Computed values

| Crystal | Symmetry | System | Theory | Remark | Result |
|---|---|---|---|---|---|
| trigonal Ba₄AlGa₃Si₄H₄ | #156 | - | GGA-PBE | - | m_e* 0.30 m_e |
| rhombohedral InBNP | #160 | - | r2SCAN+D3(BJ) | - | mean atomic volume 13.8 Å3/atom |
| orthorhombic TiVO₄ | #65 | -1% strain applied along the [001] axis | GGA-PBE | - | mean density of states in a window of roughly ±0.2 eV centred on E_F 0.438 states/eV per atom; spin polarization around the Fermi energy 99.61 %; maximum spin magnetic moment on a single atom 1.081 μ_B |
| Bi₂AsSb₃Se₄Te₅ | - | nanosheet, -2.4% uniaxial strain along the shortest lattice vector | DFT-LDA | doubtful | ionization potential 5.03 eV |